- a bilayer of α-In2Se3 (fourfold side up) on α-In2Se3 (fourfold side down) sliding from AbBcA BaCcB to AbBcA CbAaC stacking, at +1% biaxial strain, sites lettered from the bottom, anions in capitals: optB86b-vdW (remark: the same calculation in r2SCAN+rVV10 missed its lab check; sensitive to the choice of valence shells) Frenkel–Kontorova width of a shear-type domain wall 3.09 nm
- parallel-aligned WSe2 bilayer undergoing in-plane interlayer translation from AbA BcB to AbA CaC registry, at 4 GPa vertical pressure, sites listed from the bottom up, capitals for anions: r2SCAN+rVV10 (remark: this method missed its lab check) Frenkel–Kontorova width of a shear-type domain wall 2.75 nm
- an antiparallel bilayer of SnSe2 sliding from AbC AcB to AbC BaC stacking, under a vertical pressure of 1 GPa, sites lettered from the bottom, anions in capitals: optB86b-vdW (remark: the same calculation in r2SCAN+rVV10 missed its lab check; sensitive to the choice of valence shells) Frenkel–Kontorova width of a shear-type domain wall 2.48 nm
- parallel-aligned WS2 bilayer undergoing in-plane interlayer translation from AbA BcB to AbA CaC registry, at 4 GPa vertical pressure, sites listed from the bottom up, capitals for anions: optB86b-vdW (remark: the same calculation in r2SCAN+rVV10 missed its lab check; sensitive to the choice of valence shells) Frenkel–Kontorova width of a shear-type domain wall 2.70 nm
- parallel H-MoTe2 homobilayer along the lateral displacement pathway from AbA BcB to AbA CaC, -1% in-plane biaxial strain, sites labeled bottom to top, uppercase for anions and lowercase for cations: rev-vdW-DF2 (remark: the same calculation in r2SCAN+rVV10 missed its lab check; sensitive to the choice of valence shells) Frenkel–Kontorova width of a shear-type domain wall 3.44 nm
- an antiparallel bilayer of SnS2 sliding from AbC AcB to AbC BaC stacking, at -2% biaxial strain, sites lettered from the bottom, anions in capitals: rev-vdW-DF2 (remark: the same calculation in r2SCAN+rVV10 missed its lab check; sensitive to the choice of valence shells) Frenkel–Kontorova width of a shear-type domain wall 3.77 nm
- parallel-aligned MoS2 bilayer undergoing in-plane interlayer translation from AbA BcB to AbA CaC registry, bottom-up stacking notation, uppercase anions: optB86b-vdW (remark: the same calculation in r2SCAN+rVV10 missed its lab check; sensitive to the choice of valence shells) Frenkel–Kontorova width of a shear-type domain wall 3.94 nm
- bilayer of α-In2Se3-type In2S3 (fourfold side up) on α-In2Se3-type In2S3 (fourfold side down) sliding from AbBcA BaCcB to AbBcA CbAaC stacking, bottom-up stacking notation, uppercase anions: optB86b-vdW (remark: the same calculation in r2SCAN+rVV10 missed its lab check; a layer's own planes slip at some shifts, so it may keep its form only by symmetry; sensitive to the choice of valence shells) Frenkel–Kontorova width of a shear-type domain wall 3.39 nm